{"compound": "gas-phase ion-pair formation e⁻ + AlMe(OH) → AlMe⁺ + OH⁻ + e⁻", "method": "B2GP-PLYP-D3(BJ)//ωB97X-D3(BJ)", "remark": "not checked against measurements", "thermochemical threshold energy at 0 K [eV]": 9.94}
{"compound": "loss of one H atom from adsorbed CH3NCH2 to the Si/Ti-terminated Ti5Si3(0001) surface, leaving CH3NCH* and H*", "method": "rev-vdW-DF2", "remark": "not checked against measurements; the program warned about an electronic state", "reaction energy (each species adsorbed separately) [eV]": -1.55}
{"compound": "wurtzite AlN alloyed with Li and Si at 2.08% and 4.17% of the cation sites, respectively", "system": "stress-free, one quasi-random Al45Si2LiN48 cell", "method": "r²SCAN+rVV10", "remark": "this method missed its lab check", "optical permittivity perpendicular to c": 4.20, "optical permittivity along c": 4.40}
{"compound": "one C atom on free-standing monolayer h-BN with a divacancy", "system": "at the transition state for passing through", "method": "r²SCAN+rVV10", "remark": "the top is a crossing of two spin states, not a saddle", "distance from the sheet's mid-plane [Å]": 0.12, "Bader charge of C [e]": 0.95, "magnetic moment in the PAW sphere of C [μB]": 0.70, "shortest distance from the guest C to the sheet's N [Å]": 1.37, "largest displacement of an atom of the sheet [Å]": 0.29, "deformation energy of the sheet [eV]": 0.33}
{"compound": "VN", "space_group": "P-6m2", "system": "Cu migration by the vacancy mechanism, on N's site, paired with a vacancy of N", "method": "HSE06 on r²SCAN geometries", "remark": "not checked against measurements; an upper bound; a hybrid on so coarse a k-mesh is unreliable in a metal; activation energies built on it missed their lab check", "migration barrier (within the (001) plane) [eV]": 2.76}
{"compound": "bare Mo(110)", "system": "MoO2Cl2 adsorbed, 1.12 nm² cell", "method": "transition-state theory on r²SCAN+rVV10", "remark": "a structure isn't fully relaxed; the adsorbed molecule has a nearly broken bond", "Arrhenius activation energy of molecular desorption (250 °C) [eV]": 4.99, "log10 of the prefactor of molecular desorption in s⁻¹ (250 °C)": 17.9, "log10 of the rate constant of molecular desorption in s⁻¹ (150 °C)": -41.5, "log10 of the rate constant of molecular desorption in s⁻¹ (250 °C)": -30.1, "log10 of the rate constant of molecular desorption in s⁻¹ (350 °C)": -22.4, "log10 of the rate constant of molecular desorption in s⁻¹ (450 °C)": -16.9}
{"compound": "Pca2₁ ZrO2 with 6.25% Y on cation sites, compensated by vacancies on 1.56% of O sites", "system": "(111) film at +2% biaxial strain, one quasi-random Zr30Y2O63 cell", "method": "PBEsol", "remark": "not checked against measurements", "lattice constant a [Å]": 5.303, "lattice constant b [Å]": 5.108, "lattice constant c [Å]": 5.131}
{"compound": "Mg-Ti co-doped h-BN-like GaN (4.17% Mg, 4.17% Ti of cation sites), constrained to be planar", "system": "stress-free, one quasi-random Ga44Mg2Ti2N48 cell", "method": "r²SCAN+rVV10", "remark": "not checked against measurements", "energy relative to the wurtzite phase [meV per formula unit]": 424.0}
{"compound": "wet-etch step in which aqueous OH⁻ and N(CH3)4⁺ together break the Si-O bond of the SiO2 model SiF3-OSi(OH)3", "system": "3 further explicit waters, etchant at 1 mol/L, its parts already together, associative path", "method": "LC-ωPBE-D3(BJ)/SMD//B3LYP-D4", "remark": "this method missed its lab check; the change with temperature is unreliable", "log10 of the Eyring rate per bond in s⁻¹ (80 °C, 1 mol/L of preassociated etchant)": 3.0}
{"compound": "Cu2O(100) with 5.6 bridging OH/nm² (model of native copper oxide)", "system": "reaction O-H* + Ru(tmm)(CO)3 → O-Ru(CO)3(tmm·H)* (Ru(tmm)(CO)3 = tricarbonyl(trimethylenemethane)ruthenium) at a full inhibitor layer of aniline (bound by aniline + OH* → C6H6N* + H2O; 4.2 per nm²), 1.43 nm² cell, gas at 10 Pa", "method": "transition-state theory on HSE06-D3(BJ)//r²SCAN+rVV10", "remark": "not checked against measurements; from a constrained structure, not a true saddle; with estimated vibrations", "Arrhenius activation energy of the reaction from the adsorbed state (250 °C) [eV]": 4.47, "log10 of the rate constant of the reaction from the adsorbed state in s⁻¹ (250 °C)": -30.2, "log10 of the reaction probability per collision (250 °C)": -43.7}
{"compound": "Si(100)-(2×1) surface with every surface dimer terminated by one H per atom", "system": "etch step (*Si)2(*SiH)SiF + HF(g) → (*Si)2SiF2 + *SiH2 (HF breaking the Si-Si dimer bond; biaxially strained by -2%), 1.14 nm² cell", "method": "transition-state theory on RPBE//r²SCAN+rVV10", "remark": "r2SCAN+rVV10 missed its lab check on barriers", "log10 of the rate of crossing the barrier in s⁻¹ (from the gas at 1 Torr, per free site, 25 °C)": -20.5, "log10 of the rate of crossing the barrier in s⁻¹ (from the gas at 1 Torr, per free site, 250 °C)": -10.3, "log10 of the rate of crossing the barrier in s⁻¹ (from the gas at 1 Torr, per free site, 600 °C)": -4.8}
{"compound": "loss of one F atom from adsorbed SiClF2 to the Co/Si-terminated CoSi(100) surface, leaving SiClF* and F*", "method": "rev-vdW-DF2", "remark": "not checked against measurements", "reaction energy (each species adsorbed separately) [eV]": 0.58}